DFT results

Crystal; Space group; System; Theory; Δz of surface O (positive away from the slab center) [Å]
yttrium titanium oxide YTi2O5; Pmmn; (111) surface, terminated by O over O, O and TiO; DFT-r2SCAN; -0.48